Computed values

LiTiP₂O₇ (lithium titanium pyrophosphate) [#4]
functional: vdW-DF-C09
largest spin moment on one atom: 0.892 μB

Ta₃NbW₄ [#107]
functional: GGA-PBEsol
volume: 16.5 Å³ per atom

Y₅AgSe₄ [#12]
functional: r²SCAN
volume: 24.5 Å³ per atom

Ti₃Co₂Au₃ [#189], (101̄0)-oriented surface, t_film = 5.9 Å
functional: r²SCAN
density of states within about 0.2 eV of the Fermi level: 0.909 states/eV per atom

Pd₄In₃Al [#123]
functional: r2SCAN+SOC
theoretical band gap: 0.00 eV

rock-salt tantalum carbide, Al_Ta, substitution level 1/16
functional: GGA-PBEsol
remark: doubtful
substitution energy: 1.94 eV

InAl₅N₅P [#156], neutral P_Al (site 5 of 5), supercell size: 48 atoms, reference: pure elements
functional: GGA-PBEsol
formation energy: 4.52 eV

CaLaPd4Ge2 [P-6m2], Sn substituting for Ge, 1 in 8
functional: SG4
remark: doubtful: it includes the strain energy of another functional's geometry
substitution energy: -0.03 eV

Mg₉La₁₆Y₂ [#8], long dopant–dopant distance
functional: GGA-PBEsol
density of states within about 0.4 eV of the Fermi level: 1.188 states/eV per atom
interaction energy of the pair (negative for attraction): -0.021 eV

SnGe [#12]
functional: DFT-LDA
density of states within about 0.4 eV of the Fermi level: 0.066 states/eV per atom

ScV3B8 [P6/mmm]
functional: HSEsol
density of states within about 0.4 eV of the Fermi level: 0.244 states/eV per atom

CdSiPAs [#9], (010)-oriented surface, t_film = 4.1 Å
functional: GGA-PBEsol
surface energy: 0.59 J/m²

Nb₅Ag [#10]
functional: PET-MAD-S 1.6 (machine-learned potential)
volume: 17.9 Å³ per atom

Hg₃Zn₅S₄Te₄ [#6], neutral V_Hg (next to 4 S), supercell size: 32 atoms, reference: pure elements
functional: r2SCAN+rVV10+SOC
remark: doubtful: it includes the strain energy of another functional's geometry
formation energy: 1.79 eV

Hg₂SeTe [#122], (110)-oriented surface, t_film = 6.7 Å
functional: DFT-LDA
electron affinity: 4.72 eV

Zr4N5 [C2/m]
functional: HSE
theoretical band gap: 0.00 eV

tetradymite (Bi₂Te₂S), Br_Te, substitution level 1/14
functional: r2SCAN+D3(BJ)
lattice constant a: 4.298 Å
lattice constant c: 29.98 Å
mean distance from the doped site to its 3 nearest neighbours: 3.092 Å
change in volume per atom: 0.418 %

W₃TaNb₂Pt₆ [#12]
functional: v2-sregTM
density of states within about 0.4 eV of the Fermi level: 0.666 states/eV per atom

NiCo₃Ru [#63]
functional: SevenNet-l3i5 (machine-learned potential)
volume: 11.4 Å³ per atom

Sc₄Pd₅Ag [#123]
functional: PET-OMat-S (machine-learned potential)
elastic constant C44: 47.48 GPa
Poisson's ratio (Hill average): 0.366
longitudinal speed of sound in a polycrystal: 4.485 km/s
transverse speed of sound in a polycrystal: 2.061 km/s
elastic Debye temperature: 264.7 K

SrAuP [#187], (112̄0)-oriented surface, t_film = 4.3 Å
functional: DFT-LDA
remark: doubtful: it includes the strain energy of another functional's geometry
surface energy: 1.17 J/m²

CsKPdH₄ [#119], (100)-oriented surface, t_film = 12.1 Å
functional: GGA-PBEsol
surface energy: 0.14 J/m²

WRh [P4/mmm], (110) surface, 7.7 Å film
functional: MS-PBEl
density of states within about 0.2 eV of the Fermi level: 0.987 states/eV per atom

SrCuCrAs₂ [#119], Zr_Sr, substitution level 1/5
functional: r²SCAN
substitution energy: 2.43 eV